DFT results

With PBE+D3(BJ), we obtain for Hg2AsF (P-6m2) (-0.75% biaxial strain in the (0001) plane) a density of states within about 0.2 eV of the Fermi level of 0.257 states/eV per atom and a mean Fermi velocity of 6.071 10⁵ m/s.

With DFT (LDA), we obtain for Mn3IrAl3Sn (P-6m2) (under biaxial strain of -1.6% in the (0001) plane) (remark: doubtful) a density of states within about 0.2 eV of the Fermi level of 0.752 states/eV per atom and a spin polarisation near the Fermi level of 29.50 %.

Calculations on Sn2ZnSe3 (P-3m1) with DFT-r2SCAN (remark: doubtful) yield a density of states within about 0.2 eV of the Fermi level of 0.046 states/eV per atom.

With WC, we obtain for alpha-Cr a density of states within about 0.2 eV of the Fermi level of 0.681 states/eV per atom, a mean Fermi velocity of 5.449 10⁵ m/s, a Drude plasma energy (mean over directions) of 7.364 eV and a resistivity times mean free path, ρλ (mean over directions) of 5.716 10⁻¹⁶ Ω m².

With RPBE, we obtain for LiRh3 (Imm2) a density of states within about 0.2 eV of the Fermi level of 0.905 states/eV per atom and a mean Fermi velocity of 4.036 10⁵ m/s.

With GFN1-xTB (tight binding), we obtain for FeTi2S2Se2 (C2/m) (P = 10 GPa) (remark: doubtful: it relaxed to a cell whose proportions differ from the given one's by over 8%) a density of states within about 0.2 eV of the Fermi level of 1.697 states/eV per atom.

Calculations on BiMnO3 (R3m) with DFT (LDA) (remark: doubtful) yield a density of states within about 0.2 eV of the Fermi level of 0.130 states/eV per atom and a spin polarisation near the Fermi level of 98.79 %.

With LAK, we obtain for SnGePb4 (P3m1) a density of states within about 0.2 eV of the Fermi level of 0.235 states/eV per atom.

With PBE+SOC, we obtain for Y2AlAs3 (P-6m2) a density of states within about 0.2 eV of the Fermi level of 0.203 states/eV per atom.

Calculations on TiVSi4 (F222) with DFT-r2SCAN yield a density of states within about 0.2 eV of the Fermi level of 0.309 states/eV per atom.

With SCAN, we obtain for Sc2Mg (P63/mmc) (on the lattice of Sc2Al) a density of states within about 0.2 eV of the Fermi level of 1.183 states/eV per atom.

Calculations on HfZrCN (P4/mmm) with PW91 yield a density of states within about 0.2 eV of the Fermi level of 0.239 states/eV per atom and a mean Fermi velocity of 8.444 10⁵ m/s.

With DFT-PBE, we obtain for HfWN2 (P-6m2) a density of states within about 0.2 eV of the Fermi level of 0.177 states/eV per atom and a mean Fermi velocity of 2.660 10⁵ m/s.

Calculations on Pt2InP (Pmn21) with DFT-PBEsol yield a density of states within about 0.2 eV of the Fermi level of 0.311 states/eV per atom.

With DFT (LDA), we obtain for SnGe (R-3m) (under biaxial strain of +3% in the (0001) plane) (remark: doubtful: the k-mesh, or the interpolation on it, may be too coarse) a density of states within about 0.2 eV of the Fermi level of 0.071 states/eV per atom.

Calculations on PtNiAl3 (P3m1) with DFT (LDA) yield a density of states within about 0.2 eV of the Fermi level of 0.216 states/eV per atom.

Calculations on RuCo6Ni (Pm) (uniaxially strained by -2.25% along [001], zero transverse strain) with DFT-PBEsol yield a density of states within about 0.2 eV of the Fermi level of 1.390 states/eV per atom, a spin polarisation near the Fermi level of -30.25 %, a largest spin moment on one atom of 1.624 μB and a uniaxial stress, positive in tension of -10.37 GPa.

With DFT-PBE, we obtain for Pt2Bi3 (P63/mmc) a density of states within about 0.2 eV of the Fermi level of 0.475 states/eV per atom.

With DFT-r2SCAN, we obtain for Mn2Sb (P4/nmm) (magnetic moments reversed on every other (110) plane) a density of states within about 0.2 eV of the Fermi level of 0.552 states/eV per atom, a spin polarisation near the Fermi level of 21.70 % and a largest spin moment on one atom of 3.698 μB. Experiment gives Mn2Sb (P4/nmm) an ordered moment of 2.1 μB (for Mn, site I, neutron diffraction).

With WC, we obtain for L12 LuAl3 (under biaxial strain of +2% in the (001) plane) a density of states within about 0.2 eV of the Fermi level of 0.352 states/eV per atom.

With DFT-PBEsol, we obtain for ZrAs (Fm-3m) a density of states within about 0.2 eV of the Fermi level of 0.500 states/eV per atom, a mean Fermi velocity of 7.281 10⁵ m/s, a shear modulus (Hill average) of 67.21 GPa, a Young's modulus (Hill average) of 172.0 GPa, an elastic constant C11 of 331.3 GPa and an elastic constant C12 of 29.19 GPa.

With r2SCAN+rVV10, we obtain for SiC (R-3m) a density of states within about 0.2 eV of the Fermi level of 0.247 states/eV per atom.

Calculations on δ-FeSe with DFT (LDA) yield a density of states within about 0.2 eV of the Fermi level of 1.196 states/eV per atom, a mean Fermi velocity of 2.772 10⁵ m/s, a spin polarisation near the Fermi level of -43.43 % and a largest spin moment on one atom of 2.070 μB.

Calculations on In2SbCl (R-3m) (P = 2 GPa) with DFT-PBEsol yield a density of states within about 0.2 eV of the Fermi level of 0.535 states/eV per atom.